First-principles data

Crystal	Space group	Theory	Remark	Mixing energy relative to Sr$_3$SnO and Pb$_3$SnO in the Pm$\bar{3}$m structure [meV per atom]
Sr$_2$PbSnO	P4/mmm	DFT (LDA)	doubtful: it includes the strain energy of another functional's geometry	-80.20